Computed values

According to HSE06, a neutral H interstitial (H_i) in As1 Ba1 H1 Mg1 in No. 129 (calculated in a cell of 32 atoms) has a calculated electronic gap between occupied and empty levels of 0.792 eV, a net spin magnetization integrated over the cell of 1 Bohr magnetons and a maximum local spin moment of 0.214 Bohr magnetons.